Simulation summary

orthorhombic LaZn<sub>4</sub> (Cmcm), (110) face, d<sub>slab</sub> = 5.3 Å by HISS -> calculated electronic band gap 0.00 eV
orthorhombic CrZrTaC<sub>3</sub> (Imm2), (010) face, d<sub>slab</sub> = 4.5 Å by hybrid DFT (HSE06) -> calculated electronic band gap 0.00 eV
NiV<sub>2</sub>Se<sub>4</sub>, thin film exposing the (010) face, t ≈ 8 Å, outermost Se atoms replaced with S by DFT-PBEsol -> calculated electronic band gap 0.00 eV
monoclinic Cd<sub>5</sub>SeS<sub>2</sub>Te<sub>2</sub> (Cm) by hybrid DFT (HSE06) -> calculated electronic band gap 1.12 eV
tetragonal BaMnNiP<sub>2</sub> (I-4m2) by DFT-PBEsol -> calculated electronic band gap 0.00 eV
monoclinic AsSBr (P2<sub>1</sub>/m), 2D form, 1L by HISS -> calculated electronic band gap 2.49 eV [observed: bulk AsSBr (phase not stated): optical gap = 2.67 eV (absorption edge)]
orthorhombic CaMg<sub>5</sub>Cu<sub>2</sub> (Immm) by DFT (LDA) -> calculated electronic band gap 0.00 eV
CoPS (P21/c) by hybrid DFT (HSE06) -> calculated electronic band gap 1.31 eV [observed: CoPS (pyrite-type derivative, tetragonal): band gap = 0.4 eV (298 K)]
monoclinic ZrSn<sub>2</sub>SSe<sub>5</sub> (Cm), 2D form, 1L by HSE06+D3 -> calculated electronic band gap 1.18 eV
trigonal V<sub>4</sub>In<sub>2</sub>CN (P-3m1), (10-10) face, d<sub>slab</sub> = 10.3 Å by PBEsol+DMFT -> calculated electronic band gap 0.00 eV
orthorhombic GaAlAsSb (Pmm2) by HISS -> calculated electronic band gap 1.49 eV
Pd4Pt4SiGe3 (I4mm) by SOGGA -> calculated electronic band gap 0.00 eV
SnSiGe2 (Pmc21), (010) surface, 21.3 Å film, hydrogen-capped by hybrid DFT (HSE06) -> calculated electronic band gap 0.70 eV
monoclinic Ta<sub>5</sub>MoIr<sub>6</sub> (Pm) by MS1 -> calculated electronic band gap 0.00 eV
monoclinic CaAgGe<sub>2</sub> (P2<sub>1</sub>/m), (010) face, d<sub>slab</sub> = 4.2 Å by hybrid DFT (HSE06) -> calculated electronic band gap 0.00 eV
monoclinic Sc<sub>2</sub>Cu<sub>5</sub>NiGe (Cm) by DFT-PBEsol -> calculated electronic band gap 0.00 eV